Compound	Symmetry	Functional	Result
Ni4AlGe3	No. 229	LDA	transverse speed of sound in a polycrystal 2.021 km/s; elastic Debye temperature 298.1 K
SbSeBr	No. 11	LDA	formation energy -0.6 eV per atom
YSc2AlN4	No. 166	r²SCAN+D3(BJ)-ATM	hole mass (harmonic mean over directions) 0.419 m_e
ZrNb2W	No. 123	HSE06	calculated band gap 0.0 eV